First-principles data

Task: estimate the vdW-DF result for TaHfSSe3 in Cm (remark: doubtful: it includes the strain energy of another functional's geometry).
Answer: ΔEf -1.11 eV/atom

Q: What does PBE+D3(BJ) give for ordered Zn0.75Cd0.25Te in Pm-3m (remark: doubtful: it includes the strain energy of another functional's geometry)?
A: The ΔE_mix vs. Fm-3m CdTe and Fm-3m ZnTe is 28.53 meV/atom.

Task: estimate the PBE+D3(BJ) result for a sheet of As2Se3 in R-3m (1 layer).
Answer: E_vac − E_VBM 5.28 eV

Q: What does HSE06 give for a two-dimensional crystal of boron phosphide (BP) in P63/mmc (2-layer-thick film)?
A: The E_vac − E_VBM is 5.49 eV.